Simulation summary

Formula & Symmetry & Case & Functional & Remark & Result \\
\hline
Pca2₁ Hf$_{0.5}$Zr$_{0.5}$O$_{2}$ with 3.12% Zn on cation sites, compensated by vacancies on 1.56% of O sites & - & (111) film, -2% biaxial strain, Zr$_{16}$Hf$_{15}$ZnO$_{63}$ SQS cell, single domain, axis 1 = long axis, axis 3 ∥ P (fluorite reference) & DFT-PBEsol & not checked against measurements & piezoelectric stress constant e33 -1.82 C m⁻²; piezoelectric stress constant e31 -1.20 C m⁻²; piezoelectric stress constant e32 -1.73 C m⁻²; piezoelectric stress constant e15 -0.18 C m⁻²; piezoelectric stress constant e24 0.71 C m⁻² \\
monoclinic (P21/c) ZrO$_{2}$ where Al and Gd occupy 6.25% and 6.25% of the cation sites and compensating vacancies occupy 3.12% of the O sites & - & fully relaxed Zr$_{28}$Al$_{2}$Gd$_{2}$O$_{62}$ supercell, one special quasi-random structure & r2SCAN+rVV10 & not checked against measurements & shortest pseudocubic lattice parameter 5.133 Å; intermediate axis length of the pseudocubic unit cell 5.212 Å; longest pseudocubic lattice constant 5.302 Å \\
gas-phase reaction Al(C2H5)2(hfac) → AlH(C2H5)(hfac) + C2H4 & - & hfac: hexafluoroacetylacetonate & rev-vdW-DF2//PBE0-D3(BJ) & the same calculation in ωB97M-V missed its lab check on main-group barriers & ΔH‡ at 298 K for one step 189.1 kJ/mol \\
interstitial C at the asymmetric 52.2° grain boundary (3 -4 0)/(2 -11 10) (Σ75) in CsCl-type NiAl & - & site ranked 3 of 108 from the most stable by a learned potential, 0.81 solute atoms per nm² & RPBE & not checked against measurements; may depend on the cell's size & solute segregation energy with respect to its preferred site in bulk NiAl (negative = favourable) -1.59 eV \\
cubic cadmium sulphide & F$\bar{4}$3m, cubic & Sn dopant on a S site (Sn$_\text{S}$), under the most favourable growth conditions for the dopant, Δμ_Sn = 0 eV and Δμ_S = -1.61 eV relative to the elemental phases & r2SCAN with HSE06 band edges & the defect may not keep this charge in a larger cell; not checked against measurements & charge-state -2 formation energy (E$_{F}$ at the VB maximum) 7.10 eV \\
polar orthorhombic (Pca21) ZrO2 with Ga on 6.25% of the cation sites and compensating vacancies on 1.56% of the O sites & - & stress-free, one quasi-random Zr30Ga2O63 cell, uniform polarization reversal through the tetragonal structure & r2SCAN+rVV10 & not checked against measurements; the reversed state isn't stable & barrier toward the tetragonal phase 9.7 meV per formula unit \\
monoclinic gallium(III) oxide & - & Fe dopant on a Ga site (Fe$_\text{Ga}$), global-minimum configuration found for each charge state & DD-r2SCAN & not checked against measurements & relaxation volume (charge state -1, electron reservoir at the VBM) 5.2 Å^3; V$_{rel}$ (q = -1, E$_{F}$ = CBM) -2.0 Å^3 \\
protolytic equilibrium [BF(OH)$_{2}$(H$_{2}$O)] ⇌ [BF(OH)$_{3}$]⁻ + H⁺ in aqueous medium & - & - & PBE0-D3(BJ)/SMD//B3LYP-D4 with 12 explicit outer waters & the same calculation in ωB97M-V/SMD missed its lab check; the method's mean absolute error on like measurements is 2.2 log units & negative base-10 logarithm of the acid dissociation constant at 25 °C 3.9 \\